CoPd6Zn [No. 123], neutral H interstitial, 32-atom supercell by r2SCAN meta-GGA => maximum host-atom displacement 0.025 Å
Ga2Al [P4/mmm], neutral Al interstitial, 54-atom cell by r2SCAN meta-GGA => maximum host-atom displacement 0.227 Å
MoSi [No. 129], neutral B interstitial, 32-atom supercell by r2SCAN meta-GGA => maximum host-atom displacement 0.254 Å
MnFeNi2 [P4/mmm], neutral H interstitial, 32-atom cell by r2SCAN meta-GGA => maximum host-atom displacement 0.100 Å
SnGeO2 [No. 129], neutral Ge interstitial, 32-atom supercell by r2SCAN+rVV10 => maximum host-atom displacement 0.715 Å
SnZnGe2O6 [No. 146], neutral F interstitial, 40-atom supercell by r2SCAN meta-GGA => maximum host-atom displacement 0.477 Å
Nb14PtSn [Cmmm], neutral Pt-on-Nb antisite (site 2 of 6), 32-atom cell by r2SCAN meta-GGA => maximum host-atom displacement 0.046 Å
Sr3Rh2Cu [No. 167], neutral Rh interstitial, 24-atom supercell by r2SCAN meta-GGA => maximum host-atom displacement 0.342 Å
RuPtO4 [No. 14], neutral N interstitial, 24-atom supercell by r2SCAN meta-GGA => maximum host-atom displacement 0.978 Å
Hf2Zr2S5Se3 [No. 156], neutral S interstitial, 36-atom supercell by r2SCAN+D3(BJ) => maximum host-atom displacement 1.037 Å
US2O9 [No. 2], neutral Cu interstitial, 24-atom supercell by DFT (PBEsol) => maximum host-atom displacement 0.525 Å
MgZnGe3O8 [No. 8], neutral Mg interstitial, 26-atom supercell by r2SCAN meta-GGA (remark: doubtful: a reported test of magnetic order or of stability may not show what is said of it) => maximum host-atom displacement 1.839 Å
Ba2UZnO6 [No. 225], neutral U on the Zn site, 40-atom supercell by DFT (PBEsol) => maximum host-atom displacement 0.479 Å
Ga4PAsSb2 [Amm2], neutral P interstitial, 32-atom cell by r2SCAN meta-GGA => maximum host-atom displacement 1.223 Å
double perovskite La2CoPtO6, neutral H interstitial, 40-atom supercell by r2SCAN meta-GGA => maximum host-atom displacement 0.249 Å
Zn3S2Se [No. 186], neutral H interstitial, 48-atom supercell by r2SCAN meta-GGA => maximum host-atom displacement 1.048 Å
Zr2AgIn [No. 123], neutral O interstitial, 32-atom supercell by r2SCAN meta-GGA => maximum host-atom displacement 0.301 Å
ZrNb2MoS8 [No. 44], neutral H interstitial, 24-atom supercell by rVV10 => maximum host-atom displacement 0.056 Å
LiSrCrF6 [No. 149], neutral F interstitial, 27-atom supercell by r2SCAN meta-GGA => maximum host-atom displacement 0.782 Å
MnFe6Ga [P-6m2], neutral He interstitial, 24-atom cell by DFT (PBEsol) (remark: doubtful) => maximum host-atom displacement 0.301 Å
Cu2Zn3 [No. 43], neutral C interstitial, 30-atom supercell by r2SCAN meta-GGA (remark: doubtful: the result may have an error that comes from the set-up or the analysis) => maximum host-atom displacement 0.951 Å
PtPbAsO6 [P312], neutral H interstitial, 27-atom cell by r2SCAN meta-GGA => maximum host-atom displacement 0.253 Å
CaCu4In [No. 216], neutral N interstitial, 24-atom supercell by r2SCAN meta-GGA => maximum host-atom displacement 0.478 Å
BaSi2 [P6/mmm], neutral Ba interstitial, 36-atom cell by r2SCAN meta-GGA => maximum host-atom displacement 0.618 Å
InGa3S4 [No. 160], neutral Ga interstitial, 32-atom supercell by r2SCAN+D3(BJ) => maximum host-atom displacement 0.188 Å
TaMo4 [I4/mmm], neutral O interstitial, 25-atom cell by r2SCAN meta-GGA => maximum host-atom displacement 0.274 Å
SnGe13 [R3m], neutral H interstitial, 42-atom cell by r2SCAN meta-GGA => maximum host-atom displacement 0.506 Å
CsBi2Br7 [No. 2], neutral Br interstitial, 40-atom supercell by HSE06 hybrid DFT => maximum host-atom displacement 2.481 Å
Ag2GaAl6 [No. 12], neutral C interstitial, 27-atom supercell by r2SCAN meta-GGA => maximum host-atom displacement 0.259 Å
Pb6Cd2SeTe7 [No. 6], neutral O interstitial, 32-atom supercell by r2SCAN meta-GGA => maximum host-atom displacement 0.772 Å
Ba4GaO [No. 31], neutral missing Ba atom (13-fold site), 24-atom supercell by r2SCAN meta-GGA => maximum host-atom displacement 3.210 Å
Au3In [Pm-3m], neutral C interstitial, 32-atom cell by r2SCAN meta-GGA => maximum host-atom displacement 0.295 Å